{"formula": "BiSb2Te4", "sg": "R-3m, no. 166", "xc": "LDA", "formation energy [eV/atom]": -0.10}